Calculated properties

Task: estimate the GGA-PBEsol result for the (010) surface of dicobalt diphosphate (P2_1/c) (t_film = 9.7 Å) (remark: not the ground state).
Answer: maximum site-projected spin moment 2.532 Bohr magnetons